First-principles data

1. U2MoWN8 (I4/mmm): SevenNet-0 (machine-learned potential) (remark: doubtful: the cell and its end members may not have kept one structure) mixing energy relative to UWN4 and UMoN4 in the P4/mmm structure -1.438 meV per atom